Crystal, Case, Functional, Remark, Maximum displacement d_max of F from its ideal site [Å]
anatase TiO2 with 1 N for O and 1 F for O in 8 formula units, "lowest arrangement found, stress-free, space group Cmm2", r2SCAN+rVV10, not checked against measurements, 0.06